Simulation summary

PET-MAD-S 1.6 (machine-learned potential) gives In₅ScN₆ (Cm) a formation energy of -0.4 eV per atom. PET-OMat-S (machine-learned potential) predicts that Ta₂NbC₃ (P6̄m2) has a formation energy of -0.4 eV per atom. DFT-PBE gives NiAs-type MoN (P63/mmc) a formation energy of -0.4 eV per atom. In experiments on MoN (phase not stated), the formation enthalpy is -70 kJ/mol. DFT-PBEsol gives Bi₂O₃ (bismuth sesquioxide) (R3̄c) (remark: doubtful: it includes the strain energy of another functional's geometry) a formation energy of -1.2 eV per atom. Experimentally, Bi2O3 (P21/c) has a formation enthalpy of -577 kJ/mol, or -1.196 eV/atom (298 K). DFT (LDA) predicts that SnGe₉ (Imm2) has a formation energy of 0.0 eV per atom. DFT (LDA) gives GaAl₅N₆ (R32) (remark: doubtful: it includes the strain energy of another functional's geometry) a formation energy of -1.5 eV per atom. MACE-MPA-0+D3(BJ) (machine-learned potential) gives LiCu₇O₄ (P2/m) a formation energy of -0.6 eV per atom. DFT-PBEsol gives CrPtTe₄ (P3̄m1) a formation energy of -0.3 eV per atom. MACE-MPA-0 (machine-learned potential) predicts that Y₂MgSnO₆ (P4/mmm) has a formation energy of -2.6 eV per atom. DFT-PBE predicts that Zr₆Co₆CuZn₁₆ (Fm3̄m) has a formation energy of -0.2 eV per atom. rev-vdW-DF2 gives AsBN₂ (R3m) a formation energy of -0.1 eV per atom. BLYP gives HfZr₂TiN₄ (Cccm) a formation energy of -1.9 eV per atom. DFT-PBEsol gives CoPtSi₂ (Pm) a formation energy of -0.7 eV per atom. optB88-vdW predicts that CoNiSi₄ (P4/mmm) has a formation energy of -0.3 eV per atom. DFT-PBEsol gives ScN (scandium(III) nitride) (P6₃/mmc) (P3̄m1 symmetry prior to optimization) a formation energy of -1.9 eV per atom. When ScN (Fm-3m) is measured, the formation enthalpy is -313.8 kJ/mol, or -1.626 eV/atom (298.15 K). DFT (r2SCAN) gives Ga₃AsSb₂ (Imm2) a formation energy of -0.3 eV per atom. SCAN predicts that TaTiCN (R3m) (remark: doubtful: it includes the strain energy of another functional's geometry) has a formation energy of -1.2 eV per atom. WC gives Sr2HfSnO6 (I4/m) (remark: doubtful: it includes the strain energy of another functional's geometry) a formation energy of -2.9 eV per atom. revPBE predicts that CaPbSe₂ (P4/mmm) has a formation energy of -1.2 eV per atom. DFT (r2SCAN) gives Al5PAs4 (Cm) a formation energy of -0.7 eV per atom. DFT (LDA) predicts that Zn₂SeTe (Pm) (Pm-ordered, unlike-pair fraction 44%) (remark: doubtful: it includes the strain energy of another functional's geometry) has a formation energy of -0.5 eV per atom. DFT-PBE gives ZrSiO₄ (zirconium(IV) silicate) (I4₁md) (remark: doubtful: it includes the strain energy of another functional's geometry) a formation energy of -2.8 eV per atom. In the lab, ZrSiO4 (phase not stated) shows a formation enthalpy of -3.517 eV/atom (298 K). PET-OMat-S (machine-learned potential) gives Li₂VTe₂ (P4̄m2) a formation energy of -0.6 eV per atom. DFT-PBEsol predicts that ZrNb4N5 (Immm) has a formation energy of -1.4 eV per atom. PET-OMat-S (machine-learned potential) predicts that Zr₂FePd₃ (R3̄m) has a formation energy of -0.4 eV per atom. WC predicts that PtPdAuCd (P2/m) (remark: doubtful: it includes the strain energy of another functional's geometry) has a formation energy of -0.2 eV per atom. DFT-PBE gives LaTiNSe₂ (I2₁2₁2₁) a formation energy of -1.4 eV per atom. PBEsol+SOC gives V₂SeS (P6̄m2) (remark: doubtful: it includes the strain energy of another functional's geometry) a formation energy of -0.8 eV per atom. r2SCAN+rVV10 gives WVP₂I₂ (P6̄m2) (remark: doubtful: it includes the strain energy of another functional's geometry) a formation energy of 0.2 eV per atom. DFT-PBE gives SnSiO₄ (C2) a formation energy of -2.0 eV per atom. DFT (r2SCAN) predicts that AsP₄TaO₁₀ (Pc) has a formation energy of -1.8 eV per atom. DFT-PBEsol gives SrZrPd4Si4 (P4mm) (remark: doubtful: it includes the strain energy of another functional's geometry) a formation energy of -0.8 eV per atom.